Calculated properties

formula	space group	case	functional	remark	result
Al	Fm-3m	Ge on Al's site	DFT (r2SCAN)	-	relaxation volume in a 216-site supercell 2.1 Å^3; shortest defect–Al distance 2.84 angstrom
gas-phase dissociation Et2S2⁺ → CH3CH2SS⁺ + C2H5	-	parent molecule: diethyl disulfide	ωB97M-V//ωB97X-D3(BJ)	not checked against measurements	E_diss at 0 K 3.06 eV